First-principles data

r2SCAN predicts that orthorhombic Cu1 Ir1 Mo4 Ta1 W1 (space group Pmm2, orthorhombic) ((010)-plane biaxial strain: +2%) has a cell length a of 5.029 Å, a b of 4.895 Å, a c lattice constant of 5.126 Å, a density of 13.22 g/cc, a mean NN distance of 2.552 Å and a minimum distance from Cu to its nearest neighbors of 2.747 Å.